Calculated properties

Co₄Ru₄Si₃Ge (space group Pm)
functional: GGA-PBEsol
net magnetic moment μ: 0.03 μ_B/atom

Pu2SOF2 (space group P-4m2)
functional: GGA-PBEsol
net magnetic moment μ: 1.67 μ_B/atom

MnAs₂F₁₂ (space group P-1), free-standing 2D crystal, number of layers: 2
functional: rVV10
net magnetic moment μ: 0.33 μ_B/atom

(110)-oriented NbRuO₄ surface (space group I4₁md), t_film = 7.2 Å
functional: HSE
net magnetic moment μ: 0.17 μ_B/atom